Computed values

| formula | symmetry | system | theory | remark | result | expt. |
|---|---|---|---|---|---|---|
| Rb₂HfBr₄I₂ | C2/m, monoclinic | +1.2% uniaxial strain along [010] | N12 | - | orientationally averaged electronic relative permittivity εr,∞ 3.436; zero-frequency electronic refractive index (directional average) 1.854 | - |
| K₃PbSe₃ | C2/m, monoclinic | - | GGA-PBEsol | doubtful | orientationally averaged electronic relative permittivity εr,∞ 6.502; zero-frequency electronic refractive index (directional average) 2.550 | - |
| SrPdH₄ | Immm, orthorhombic | - | N12 | - | orientationally averaged electronic relative permittivity εr,∞ 5.310; zero-frequency electronic refractive index (directional average) 2.304 | - |
| KAg₂VO₄ | I4̄2m, tetragonal | at 2.5 GPa | GGA-PBEsol | doubtful | orientationally averaged electronic relative permittivity εr,∞ 5.654; zero-frequency electronic refractive index (directional average) 2.378 | - |
| KSnSeS2 | P1 | - | GGA-PBEsol | - | orientationally averaged electronic relative permittivity εr,∞ 5.964; zero-frequency electronic refractive index (directional average) 2.442 | - |
| HgZn₄Te₄S | I4̄, tetragonal | - | GGA-PBEsol | doubtful | orientationally averaged electronic relative permittivity εr,∞ 9.717; zero-frequency electronic refractive index (directional average) 3.117 | - |
| Al6P2As3Sb | Pmm2 | - | GGA-PBEsol | doubtful | orientationally averaged electronic relative permittivity εr,∞ 9.638; directionally averaged lattice thermal conductivity κL at 300 K 24.71 W m-1 K-1; isotropic average of the lattice thermal conductivity tensor at 300 K in the absence of isotopic disorder 24.87 W m-1 K-1; zero-frequency electronic refractive index (directional average) 3.104 | - |
| Mg₂CdZnSeS₃ | Pm, monoclinic | - | r²SCAN | - | orientationally averaged electronic relative permittivity εr,∞ 4.715; zero-frequency electronic refractive index (directional average) 2.171 | - |
| AgCu₂VSe₄ | P4̄2m, tetragonal | - | GGA-PBEsol | doubtful | orientationally averaged electronic relative permittivity εr,∞ 8.225; zero-frequency electronic refractive index (directional average) 2.868 | - |
| Rb2GaF5 | P4/mmm | on the lattice of K2GaF5 | AK13 | - | orientationally averaged electronic relative permittivity εr,∞ 1.900; zero-frequency electronic refractive index (directional average) 1.379; birefringence n∥ − n⊥ relative to the optic axis 0.025 | - |
| Na₂LiO₃ | Cm, monoclinic | - | r²SCAN | - | orientationally averaged electronic relative permittivity εr,∞ 2.393; zero-frequency electronic refractive index (directional average) 1.547 | - |
| AuBSe₂ | I4̄2d, tetragonal | - | SOGGA11 | doubtful | orientationally averaged electronic relative permittivity εr,∞ 12.53; zero-frequency electronic refractive index (directional average) 3.540 | - |
| YSbS₃ | P2₁/m, monoclinic | - | r²SCAN | doubtful | orientationally averaged electronic relative permittivity εr,∞ 8.978; zero-frequency electronic refractive index (directional average) 2.996 | - |
| CaBeZn₂S₄ | P3m1, trigonal | - | GGA-PBEsol | - | orientationally averaged electronic relative permittivity εr,∞ 5.412; zero-frequency electronic refractive index (directional average) 2.326; birefringence n∥ − n⊥ relative to the optic axis -0.012 | - |
| MgAu2SiSSe3 | Cm | - | r²SCAN | doubtful | orientationally averaged electronic relative permittivity εr,∞ 7.800; zero-frequency electronic refractive index (directional average) 2.793 | - |
| K3NaH2O2Cl2 | Pm | - | r²SCAN | - | orientationally averaged electronic relative permittivity εr,∞ 2.282; zero-frequency electronic refractive index (directional average) 1.511 | - |
| BeCd₂ZnTe₄ | R3m, rhombohedral | - | r²SCAN+D4 | - | orientationally averaged electronic relative permittivity εr,∞ 7.468; zero-frequency electronic refractive index (directional average) 2.733 | - |
| coesite (silica) | - | - | r²SCAN+D3(BJ) | - | orientationally averaged electronic relative permittivity εr,∞ 2.538; zero-frequency electronic refractive index (directional average) 1.593 | refractive index = 1.599 (coesite, monoclinic, at 589 nm); SiO2 (α-quartz, P3121): electronic permittivity = 2.4 |
| AgAl₃As₂Te₂ | P4̄m2, tetragonal | -0.8% biaxial strain in the (100) plane | r²SCAN+D3(BJ) | doubtful | orientationally averaged electronic relative permittivity εr,∞ 8.001; zero-frequency electronic refractive index (directional average) 2.829 | - |
| KCdCl₂Br | P4/mmm, tetragonal | - | AM05 | - | orientationally averaged electronic relative permittivity εr,∞ 3.482; zero-frequency electronic refractive index (directional average) 1.866; birefringence n∥ − n⊥ relative to the optic axis 0.070 | - |
| ZnScGaSeS2Te | P1 | - | r²SCAN | - | orientationally averaged electronic relative permittivity εr,∞ 6.214; zero-frequency electronic refractive index (directional average) 2.493 | - |
| Ga₂BP₃ | P3m1, trigonal | - | GGA-PBEsol | doubtful | orientationally averaged electronic relative permittivity εr,∞ 10.72; directionally averaged lattice thermal conductivity κL at 300 K 31.28 W m-1 K-1; lattice thermal conductivity perpendicular to the c axis at 300 K 30.76 W m-1 K-1; c-axis κ_lat at 300 K 32.32 W m-1 K-1; isotropic average of the lattice thermal conductivity tensor at 300 K in the absence of isotopic disorder 32.88 W m-1 K-1; zero-frequency electronic refractive index (directional average) 3.274 | - |
| Al₂Se₃ (aluminum selenide) | Cc, monoclinic | +2% biaxial strain in the (001) plane | HLE16 | - | orientationally averaged electronic relative permittivity εr,∞ 4.638; zero-frequency electronic refractive index (directional average) 2.154 | - |
| CdGa₂Se₄ (cadmium gallium selenide) | P4̄2m, tetragonal | - | r²SCAN+D3(BJ) | - | orientationally averaged electronic relative permittivity εr,∞ 6.583; zero-frequency electronic refractive index (directional average) 2.566 | CdGa2Se4 (I-4): electronic permittivity = 6.2 (along c) |
| Ca₂ZnO₃ | P3̄m1, trigonal | - | r²SCAN | - | orientationally averaged electronic relative permittivity εr,∞ 3.925; zero-frequency electronic refractive index (directional average) 1.981; birefringence n∥ − n⊥ relative to the optic axis -0.040 | - |
| ilmenite-type calcium metaplumbate | R3̄, rhombohedral | - | AK13 | - | orientationally averaged electronic relative permittivity εr,∞ 4.203; zero-frequency electronic refractive index (directional average) 2.050; birefringence n∥ − n⊥ relative to the optic axis -0.205 | - |
| YBiOS₂ | Ima2, orthorhombic | - | r²SCAN+D3(BJ) | - | orientationally averaged electronic relative permittivity εr,∞ 8.311; zero-frequency electronic refractive index (directional average) 2.883 | - |
| HfSn5Se12 | C2 | - | GGA-PBEsol | doubtful | orientationally averaged electronic relative permittivity εr,∞ 7.317; zero-frequency electronic refractive index (directional average) 2.705 | - |
| CaGa₂Se₄ (calcium selenogallate) | P4̄2m, tetragonal | - | GGA-PBEsol | doubtful | orientationally averaged electronic relative permittivity εr,∞ 6.007; zero-frequency electronic refractive index (directional average) 2.451 | - |
| SnO2 | P21 | - | GGA-PBEsol | - | orientationally averaged electronic relative permittivity εr,∞ 3.094; zero-frequency electronic refractive index (directional average) 1.759 | SnO2 (rutile, P42/mnm): electronic permittivity = 3.92 (low temperature), refractive index = 2 (approximate) |
| Ga₂Al₃P₄As | Imm2, orthorhombic | +2.4% biaxial strain in the (010) plane | GGA-PBEsol | doubtful | orientationally averaged electronic relative permittivity εr,∞ 9.662; zero-frequency electronic refractive index (directional average) 3.108 | - |
| RbKCaPbO₄ | P2/m, monoclinic | - | r²SCAN | - | orientationally averaged electronic relative permittivity εr,∞ 3.874; zero-frequency electronic refractive index (directional average) 1.968 | - |